tetragonal Co2 Ge1 Si1 in P4/mmm by r2SCAN meta-GGA → density of states within about 0.2 eV of the Fermi level 0.382 states/eV per atom, mean Fermi velocity 4.736 10⁵ m/s, spin polarisation near the Fermi level -21.18 %, largest spin moment on one atom 0.800 μB
CaAl2HfO6 in Imm2 by r2SCAN meta-GGA (remark: doubtful: it includes the strain energy of another functional's geometry) → energy of formation -3.45 eV/atom